DFT-r2SCAN run on ordered ZnGe0.5Si0.5As2 (space group I-4, No. 82) (remark: signs depend on the cell's orientation) finished: piezoelectric charge constant (d14) = -1.2 pC/N, piezoelectric charge constant (d15) = 0.2 pC/N, piezoelectric charge constant (d31) = -0.3 pC/N, piezoelectric charge constant (d36) = -2.7 pC/N
DFT-r2SCAN run on AgAsO2 (space group C2) (remark: signs depend on the cell's orientation) finished: piezoelectric charge constant (d34) = -1.2 pC/N, piezoelectric charge constant (d36) = -0.3 pC/N